First-principles data

amorphous SiO2 of low density, one NO molecule, at one cell's lowest site, centred 3.17 Å from the nearest atom of the undisturbed glass, closest contact N to O 2.97 Å | rev-vdW-DF2 on r2SCAN+rVV10 geometries (remark: not checked against measurements; the glass is a bond-switching model; the search can miss sites where the gas takes an electron or reacts) | solution energy E_sol (gas-phase reference, negative = bound) -0.26 eV
polar orthorhombic Hf0.5Zr0.5O2 (space group Pca2_1) with 3.12% of the cations replaced by Sc and 1.56% of the anions replaced by H, fully relaxed, one Zr16Hf15ScO63H SQS, uniform shift-across (SA) switching path through Pbcm, O passing through the cation planes | r2SCAN (remark: the same calculation in r2SCAN+rVV10 missed its lab check; real films switch at far lower fields) | intrinsic coercive field from the maximum slope of the switching path, forward 16.0 MV/cm | ideal coercive field from the steepest point of the switching energy profile, backward 15.9 MV/cm
low-density amorphous InGaZnO4 (5.53 g/cm³), O atom (neighbours Ga at 1.91 Å (which has 4 O), Zn at 1.98 Å (4 O), Zn at 2.12 Å (4 O), Zn at 2.13 Å (5 O); 2.46 Å from the defect) at an O vacancy (charge +2; the missing O was bonded to 1 In, 1 Ga and 2 Zn; nearest metals Zn at 1.5 Å, Ga at 2.3 Å, In at 2.4 Å, Ga at 3.2 Å and Zn at 3.3 Å) | r2SCAN (remark: such values missed their lab check; a learned potential made the glass) | electric quadrupole coupling constant C_Q of the O-17 nucleus -2.30 MHz | quadrupolar asymmetry 0.48
splitting of surface-bound SiHCl3 into surface-bound SiHCl2 and Cl on the Co/Si-terminated (100) face of CoSi already carrying 3.4 CH2CHCH2 adsorbates per square nanometer, 1.17 nm² of surface per periodic cell | harmonic transition-state theory on r2SCAN+rVV10//rev-vdW-DF2 (remark: the same calculation in rev-vdW-DF2 missed its lab check on clean surfaces' barriers; the layer rearranges into a higher form than its reference, and a lower one may exist; the barrier may be too high, as the path starts above the reactants' lowest state; the barrier may be too low, as DFT didn't follow the whole path; the slab's lower magnetic state isn't used) | log₁₀ of the forward rate constant k_f (s⁻¹) at 200 °C 4.3 | log₁₀ of the forward rate constant k_f (s⁻¹) at 300 °C 5.8 | log₁₀ of the forward rate constant k_f (s⁻¹) at 400 °C 6.8 | log10 of the reverse rate constant in s⁻¹ at 300 °C, per site at unit coverages 1.9